Fe2Co3Pt4 (C2/m) was studied in r2SCAN meta-GGA, where its magnetic moment equals 1.53 μB/atom. Au₆GaSi (P1̄) was studied in r2SCAN meta-GGA, where its reflectance (450 nm) equals 71 %, its reflectance (550 nm) equals 76 %, its reflectance (633 nm) equals 76 % and its reflectance (650 nm) equals 76 %. Within r2SCAN meta-GGA, the 99Ru Mössbauer spectrum of Y₂Ru₃Ga₅ (Ibam) is found to have a mean isomer shift against Ru metal of -0.36 mm/s. NbNi12Si3 (P4/mmm) was studied in r2SCAN meta-GGA, where its permittivity at 633 nm (ε1) equals -9.1 and its permittivity at 633 nm (ε2) equals 33. Within r2SCAN+rVV10, Be₂PtBr₈ (C2/m) is found to have a nearest neighbours (Be–Br) of 2.09 Å and a nearest neighbours (Pt–Br) of 2.49 Å. Within r2SCAN meta-GGA, W₂Pd₃Pt (Pmm2) is found to have a wavelength (dip in reflectance) of 520 nm and a reflectance (dip in reflectance) of 55 %. Within r2SCAN+rVV10, Rb2NpI4Cl2 (C2/m) is found to have a calculated least direct gap of 1.38 eV and a calculated band gap with spin-orbit coupling of 1.26 eV. Within r2SCAN+rVV10, CuClF₂ (P1̄) is found to have an electron mass (at 3° from [110]) of 7.2 m_e and an electron mass (at 21° from [101]) of 23 m_e. PtS2 (Pnma) was studied in r2SCAN meta-GGA, where its elastic constant (C44) equals 41.8 GPa, its elastic constant (C55) equals 65.0 GPa and its elastic constant (C66) equals 40.4 GPa. BaCaS2 (P63/mmc) was studied in r2SCAN+rVV10 shifted to the HSE06 gap, where its refractive index at 589 nm (across c) equals 2.22 and its refractive index at 589 nm (along c) equals 2.29. LaAu4GaAl8 (I4/mmm) was studied in r2SCAN meta-GGA, where its resistivity times mean free path along worst axis equals 36.5 ×10⁻¹⁶ Ω m². Li₄Ba₂SrP₄ (Immm) was studied in r2SCAN shifted to the HSE06 gap, where its refractive index at long wavelengths equals 2.75, its electronic permittivity equals 7.57, its refractive index at 589 nm equals 3.10, its birefringence at long wavelengths equals 0.055, its birefringence at 589 nm equals 0.221 and its onset of direct absorption at 1 per μm equals 1.79 eV. RbNiRhS₃ (P2₁/m) was studied in r2SCAN shifted to the HSE06 gap, where its refractive index at long wavelengths equals 2.83, its electronic permittivity equals 8.01, its refractive index at 589 nm equals 3.74, its birefringence at long wavelengths equals 0.737, its birefringence at 589 nm equals 1.736 and its onset of direct absorption at 1 per μm equals 2.07 eV. CsLiP₂O₆ (Fdd2) was studied in HSE06 hybrid DFT, where its calculated least direct gap equals 7.29 eV and its calculated band gap with spin-orbit coupling equals 7.29 eV. Within r2SCAN meta-GGA, Y₆MnSn₂ (P6̄2m) (remark: metallic, and in good metals electrons carry most of the heat) is found to have a bulk over shear modulus of 1.58, a longitudinal sound speed of 4.43 km/s, a transverse sound speed of 2.60 km/s, a mean sound speed of 2.88 km/s, a Debye temperature of 280 K and a minimum lattice thermal conductivity of 0.57 W/(m K). NbAl2 (Cmmm) was studied in r2SCAN meta-GGA, where its elastic constant (C44) equals 86.4 GPa, its elastic constant (C55) equals 121 GPa and its elastic constant (C66) equals 94.5 GPa. Within r2SCAN+rVV10, Sn₄Sb₂P (R3̄m) is found to have a states at the Fermi level of 0.30 per eV per atom. La₃Pt₄Cu₂ (C2/m) was studied in r2SCAN meta-GGA, where its permittivity at 633 nm (ε1) equals 10 and its permittivity at 633 nm (ε2) equals 18. Within r2SCAN meta-GGA, ScCoCuGa (F4̄3m) is found to have an absorption of a small sphere in water (400 to 700 nm) of 17 μm²/μm³ and an absorption of a small sphere in water (700 to 1350 nm) of 6.6 μm²/μm³. Zr₆P₂O (C2/m) was studied in r2SCAN meta-GGA, where its bulk modulus equals 147 GPa. Ag₂Al₂Te₃S (C2) was studied in r2SCAN+rVV10, where its elastic constant (C46) equals -0.7 GPa. Within r2SCAN meta-GGA, Cr₃SnN (P4̄m2) is found to have a largest spin moment within a sphere of 2.69 μB. Ni₃PdSe₈ (C2/m) was studied in r2SCAN+rVV10, where its interband ε2 (3 eV) equals 9.1 and its interband ε2 (5 eV) equals 3.9. Within r2SCAN meta-GGA, La₂CuAu₄Ga₃ (P4̄m2) is found to have a nearest neighbours (Au–Ga) of 2.51 Å, a nearest neighbours (Cu–Au) of 2.57 Å and a nearest neighbours (La–Cu) of 3.34 Å. Within HSE06 hybrid DFT, CsS₂ (I4̄2d) is found to have a calculated band gap of 2.82 eV. Within r2SCAN+rVV10 shifted to the HSE06 gap, C₁₀H₁₀O₄ (P1̄) is found to have a refractive index at long wavelengths of 1.88, an electronic permittivity of 3.54, a refractive index at 589 nm of 2.07, a birefringence at long wavelengths of 0.421, a birefringence at 589 nm of 0.546 and an onset of direct absorption at 1 per μm of 2.45 eV. CaSb2F12 (P-1) was studied in r2SCAN+rVV10, where its quadrupole coupling size (Sb) equals 54.0 MHz and its highest NQR line (Sb) equals 16.0 MHz. La₂AgAu₃Al₄ (P4̄m2) was studied in r2SCAN meta-GGA (remark: metallic, and in good metals electrons carry most of the heat), where its bulk over shear modulus equals 2.40, its longitudinal sound speed equals 4.23 km/s, its transverse sound speed equals 2.19 km/s, its mean sound speed equals 2.45 km/s, its Debye temperature equals 265 K and its minimum lattice thermal conductivity equals 0.63 W/(m K). Hf₄Cu₂AsP (Pm) was studied in r2SCAN meta-GGA, where its plasma frequency equals 3.94 eV, its rms Fermi velocity equals 4.45 ×10⁵ m/s, its resistivity times mean free path equals 14.5 ×10⁻¹⁶ Ω m², its lowest plasma frequency equals 2.47 eV, its highest plasma frequency equals 5.51 eV and its resistivity times mean free path along best axis equals 7.31 ×10⁻¹⁶ Ω m². Hf₂Ru₃Si₄ (C2/c) was studied in r2SCAN meta-GGA, where its mean Bader charge (Hf) equals 1.64 e, its mean Bader charge (Ru) equals -1.11 e and its mean Bader charge (Si) equals 0.01 e. Within r2SCAN meta-GGA, HfTi₂Ni (P4/mmm) is found to have a nearest neighbours (Ti–Ni) of 2.61 Å and a nearest neighbours (Hf–Ti) of 2.97 Å. Within r2SCAN meta-GGA, Nd₃IrO₇ (Pm) is found to have a density of 7.90 g/cm³.